{"formula": "Ca2Ag5Zn2", "sg": "P4/mmm", "case": "neutral Ca interstitial, 36-atom cell", "xc": "WC", "mean density of states in a window of roughly ±0.4 eV centred on EF [states/eV per atom]": 0.393}
{"formula": "Ca₂Au₉Sn", "sg": "C2/m", "xc": "HSEsol", "mean density of states in a window of roughly ±0.4 eV centred on EF [states/eV per atom]": 0.290}
{"formula": "Hf3Fe2Ni", "sg": "P4/mmm", "case": "neutral Ni vacancy, 24-atom cell", "xc": "DFT (r2SCAN)", "mean density of states in a window of roughly ±0.4 eV centred on EF [states/eV per atom]": 0.634}
{"formula": "Ta₃WTi₂C₆", "sg": "P1̄", "case": "neutral V_Ta defect (site 1 of 2), 24 atoms/cell", "xc": "DFT-PBEsol", "mean density of states in a window of roughly ±0.4 eV centred on EF [states/eV per atom]": 0.283}
{"formula": "BaGdO₃", "sg": "R3̄c", "xc": "DFT-PBEsol", "mean density of states in a window of roughly ±0.4 eV centred on EF [states/eV per atom]": 0.449, "DOS spin polarization near EF [%]": 87.81, "maximum site-projected spin moment [μB]": 6.537}
{"formula": "ReMoAu10", "sg": "Imm2", "xc": "WC", "mean density of states in a window of roughly ±0.4 eV centred on EF [states/eV per atom]": 0.689, "DOS spin polarization near EF [%]": 7.84, "maximum site-projected spin moment [μB]": 1.108}
{"formula": "ScHfP₂", "sg": "I4₁/amd", "case": "Y_Hf defect, 1 out of 8", "xc": "MS-PBEl", "mean density of states in a window of roughly ±0.4 eV centred on EF [states/eV per atom]": 0.289}
{"formula": "SrMg₆Ga₂", "sg": "P4/mmm", "xc": "vdW-DF-cx", "mean density of states in a window of roughly ±0.4 eV centred on EF [states/eV per atom]": 0.397}
{"formula": "NbPt₂", "sg": "Immm", "case": "Sb_Nb defect, 1 out of 9", "xc": "HISS", "mean density of states in a window of roughly ±0.4 eV centred on EF [states/eV per atom]": 0.405}
{"formula": "VW3N4", "sg": "Pmm2", "xc": "AM05", "mean density of states in a window of roughly ±0.4 eV centred on EF [states/eV per atom]": 0.511}
{"formula": "Ga₄AlN₂As₃", "sg": "R3m", "case": "neutral V_N defect (next to 4 Ga), 30 atoms/cell", "xc": "vdW-DF", "mean density of states in a window of roughly ±0.4 eV centred on EF [states/eV per atom]": 0.188}
{"formula": "NiAs-type titanium(II) selenide", "case": "W_Ti defect, 1 out of 18", "xc": "DFT (r2SCAN)", "mean density of states in a window of roughly ±0.4 eV centred on EF [states/eV per atom]": 0.677}